Calculated properties

Within r2SCAN, CsY₂S₃ (P3̄m1, #164) is found to have a ρph(300 K) along the best-conducting direction (r2SCAN) of 48.15 micro-ohm cm, a maximum-to-minimum directional resistivity ratio from the r²SCAN functional of 25.98, an electrical resistivity due to phonon scattering at 77 K, calculated with Ziman's formula and the r2SCAN functional of 11.48 micro-ohm cm, a temperature coefficient of the phonon-limited resistivity at 300 K in r2SCAN of 0.362 % per K, a Drude scattering time τ at 300 K of 7.8 fs and a ħω_p (r²SCAN) of 2.97 eV.

TiV₄B₄P₃ (P3m1, #156) was studied in r2SCAN, where its ρph(300 K) along the best-conducting direction (r2SCAN) equals 19.21 micro-ohm cm.

Zr₆CoAs₂ (P6̄2m, #189) was studied in r2SCAN, where its ρph(300 K) along the best-conducting direction (r2SCAN) equals 31.42 micro-ohm cm.

PdRhO2 (P63/mmc) was studied in r2SCAN, where its ρph(300 K) along the best-conducting direction (r2SCAN) equals 9.83 micro-ohm cm, its maximum-to-minimum directional resistivity ratio from the r²SCAN functional equals 120.69, its electrical resistivity due to phonon scattering at 77 K, calculated with Ziman's formula and the r2SCAN functional equals 2.80 micro-ohm cm, its temperature coefficient of the phonon-limited resistivity at 300 K in r2SCAN equals 0.36 % per K, its electron transport lifetime τtr at 300 K (Drude model, r2SCAN) equals 29.9 fs and its ħω_p (r²SCAN) equals 3.34 eV.

Within r2SCAN, TiCoAl5 (P4/mmm) is found to have a ρph(300 K) along the best-conducting direction (r2SCAN) of 10.05 micro-ohm cm, a maximum-to-minimum directional resistivity ratio from the r²SCAN functional of 1.39, a ρph(77 K) from Ziman's resistivity formula of 0.99 micro-ohm cm, a temperature coefficient of the phonon-limited resistivity at 300 K in r2SCAN of 0.40 % per K, an electron transport lifetime τtr at 300 K (Drude model, r2SCAN) of 21.2 fs and a ħω_p (r²SCAN) of 4.57 eV.

Within r2SCAN, Th₄GeAs₃ (Pm3̄m, #221) is found to have a ρph(300 K) along the best-conducting direction (r2SCAN) of 18.46 micro-ohm cm, a maximum-to-minimum directional resistivity ratio from the r²SCAN functional of 1, an electrical resistivity due to phonon scattering at 77 K, calculated with Ziman's formula and the r2SCAN functional of 3.37 micro-ohm cm, a temperature coefficient of the phonon-limited resistivity at 300 K in r2SCAN of 0.352 % per K, an electron transport lifetime τtr at 300 K (Drude model, r2SCAN) of 13.7 fs and a ħω_p (r²SCAN) of 4.39 eV.

Within r2SCAN, Sc3As2S (Immm) is found to have a ρph(300 K) along the best-conducting direction (r2SCAN) of 16.36 micro-ohm cm, a maximum-to-minimum directional resistivity ratio from the r²SCAN functional of 1.04, an electrical resistivity due to phonon scattering at 77 K, calculated with Ziman's formula and the r2SCAN functional of 1.63 micro-ohm cm, a temperature coefficient of the phonon-limited resistivity at 300 K in r2SCAN of 0.389 % per K, an electron transport lifetime τtr at 300 K (Drude model, r2SCAN) of 16.2 fs and a ħω_p (r²SCAN) of 4.25 eV.

ZrAuIn2 (P4/mmm) was studied in r2SCAN, where its ρph(300 K) along the best-conducting direction (r2SCAN) equals 17.72 micro-ohm cm.